Sc2NiSn2 in C2/m was studied in DFT-r2SCAN, where its density of electronic states at εF equals 0.77 per eV per atom.
Zn6Ce2Ge3 in P-62m was studied in DFT-r2SCAN, where its density of electronic states at εF equals 0.16 per eV per atom.
Within DFT-r2SCAN, TiNbCuAu in P4mm is found to have a density of electronic states at εF of 0.59 per eV per atom.
ZnPd3Sb8 in R-3 was studied in DFT-r2SCAN, where its density of electronic states at εF equals 0.48 per eV per atom.